We ran r²SCAN on an O atom (bonded to 3 Ga at 1.94 to 1.99 Å) in amorphous Ga-Zn oxide (Ga:Zn = 2:1) (defect-free, quenched sample 3) (remark: such values missed their lab check; a learned potential made the glass) and found that its ¹⁷O NMR quadrupolar coupling parameter C_Q is 3.37 MHz and its quadrupolar asymmetry is 0.28.

We ran r²SCAN with a full core hole on an O atom (of a hydroxyl; neighbours Ga at 1.84 Å (which has 5 O), Zn at 1.93 Å (4 O); H at 0.993 Å; 0.99 Å from the defect) at interstitial H (charge +1; as a hydroxyl; nearest metals Zn at 2.5 Å, Ga at 2.5 Å, Ga at 2.6 Å, Zn at 2.6 Å and Ga at 2.7 Å) in a-InGaZnO (In:Ga:Zn = 1:4:1) (spectral broadening 1 eV, measured ZnO peak used as the energy calibration standard) (remark: not checked against measurements; a learned potential made the glass) and found that its O K-edge XANES peak cross-section (only peak) is 1.54 Mb.

We ran BEEF-vdW + harmonic transition-state theory on rescaled rev-vdW-DF2 geometries and vibrations on inward F diffusion at Ru(0001) (the most weakly bound atom of an adsorbed layer of 5.2 F atoms/nm² (3 per cell), with the others left on the surface, from its most stable site on the surface to that 2.15 to 4.3 Å deep) (remark: not checked against measurements; the saddle leads to a state with a displaced host atom; the saddle leads to a state with another adatom moved) and found that its lg(k/s⁻¹) at 200 °C is -68.6, its lg(k/s⁻¹) at 300 °C is -54.7 and its lg(k/s⁻¹) at 400 °C is -44.8.

When substitutional potassium on an titanium site in a-Ti42C17N41 (mean across local environments, one per site) is calculated with RPBE on r²SCAN geometries (remark: not checked against measurements; a learned potential made the glass; some hops differ from the host atom's; only 1 site gave a value; sites were chosen for an easy hop of the host's atom), the vacancy binding energy, Eb, with a neighbouring Ti vacancy (positive if attractive) is 1.03 eV.

We ran harmonic transition-state theory on optB88-vdW//rev-vdW-DF2 on the surface reaction CHCHCH_ads → CHCHC_ads + H_ads on single-crystal Rh(100) (remark: the same calculation in rev-vdW-DF2 missed its lab check on barriers) and found that its log10 of the forward rate constant in s⁻¹ at 200 °C is 4.2, its log10 of the forward rate constant in s⁻¹ at 300 °C is 5.8, its log10 of the forward rate constant in s⁻¹ at 400 °C is 6.9 and its base-10 logarithm of the per-site reverse rate constant in s⁻¹ at 300 °C and unit coverages is 7.4.

We ran r²SCAN molecular dynamics on the recoil ejection of Pt from the surface of Pt(111) without adsorbates (one recoil event of 7.781 eV, momentum normal to the surface and toward the vacuum, outermost Pt held to the surface by 9 Pt–Pt bonds, 0.80 nm² cell at 0 K) and found that its normal component of the Pt kinetic energy after 204.23 fs is 0.73 eV and its normal component of the Pt kinetic energy after 270.23 fs is 0.46 eV.

We ran RPBE//rev-vdW-DF2 on SiH3Cl(ads) → SiH2Cl(ads) + H(ads) on Si-terminated RhSi(011), MnP structure with axes b < a < c, at an Cl precoverage of 8.8 nm⁻² (surface cell area 1.58 nm²) (remark: not checked against measurements; the layer rearranges into a higher form than its reference, and a lower one may exist; an adsorbed state may be short-lived) and found that its energy change of the surface reaction, each species adsorbed on its own is 0.40 eV.

We ran HSE06 on r²SCAN geometries on a Zn atom (bonded to 3 O and 1 H; to 4 O without the defect; 1.74 Å from the defect) at interstitial H (charge -1; as H on metal; nearest metals Zn at 1.7 Å, Zn at 1.7 Å, Zn at 1.7 Å, Zn at 3.3 Å and Zn at 3.4 Å) in amorphous InZnO_x (In/Zn = 1/5) (remark: such values missed their lab check; a learned potential made the glass; usually not the lowest form at this charge) and found that its C_Q (e²qQ/h) of ⁶⁷Zn is -20.2 MHz.